First-principles data

| compound | symmetry | case | functional | remark | result |
|---|---|---|---|---|---|
| monoclinic HfO2 | P21/c | Y on Hf's site next to a vacancy of O, charge 0, spin 1/2, on the O site with 3 Hf at a mean 2.08 Å, about C1 symmetry, nucleus: O with 3 Hf at 2.10 to 2.26 Å and 1 Y at 2.29 Å, 4.5 Å from the atom with the most spin | r2SCAN on HSE06 geometries | in a test radical the isotropic part was over 25% off the all-electron value | isotropic ¹⁷O hyperfine constant A_iso -9.61 MHz; axial component of the ¹⁷O hyperfine tensor, (A∥ − A_iso)/2 -3.42 MHz |
| otherwise H-saturated Si(110) | - | reaction AsH2C(CH3)3(g) → AsHC(CH3)3* + H* (dissociative adsorption) at two top atoms that surface each other across a trough (bare Si and bare Si), slab model with a 1.25 nm² lateral cell | r2SCAN+rVV10 | the saddle covers only part of the step | zero-point vibrational correction to Ea, from the start of the path -0.02 eV; ΔZPE of the transition state relative to the separated reactants 0.01 eV |
| isolated neutral Cu–Lu atom pair | - | most stable electronic state found | scalar-relativistic r2SCAN | - | HOMO energy at 1.4 Å -3.53 eV; HOMO energy at 1.5 Å -3.37 eV; HOMO energy at 1.6 Å -3.60 eV; HOMO energy at 1.8 Å -3.27 eV; HOMO energy at 2 Å -3.75 eV; HOMO energy at 2.2 Å -3.84 eV |
| uncovered (0001) face of ruthenium | - | N atom (bonded to 2 C and Ta; one of 2 alike) of intact adsorbed Ta(NMe2)5, surface concentration Γ = 0.99 nm⁻² | RPBE ΔSCF on r2SCAN+rVV10 geometries | not checked against measurements; at best metastable, as a reacted form is lower; the hole is probably overscreened in this small cell; a charge-transfer final state, so the main line may lie higher | core-level N 1s binding-energy shift (relative to N bonded to 2 C and Ta in gaseous Ta(NMe2)5, 1.44, 1.45 and 2.03 Å from its heavy neighbours, after adding the adsorbate-free surface's work function) -0.01 eV |